Within PBEsol, a substitutional Ti impurity at the Ba site (Ti_{Ba}) in Ruddlesden-Popper Ba2ZrO4 in I4/mmm (sublattice concentration 1/10) is found to have a ⟨d⟩ from the doped site to its 9 NNs of 2.714 angstrom and a change in average atomic volume of -2.818 %.